First-principles data

| Compound | Space group | Case | Method | Bond angle P-N-Ge [degrees] |
|---|---|---|---|---|
| alpha-quartz GeO2 | P3121 | N on O's site next to P on Ge's site, charge 0, C1 symmetry, atom: the defect's N, with 1 P and 1 Ge as neighbours | r²SCAN | 129 |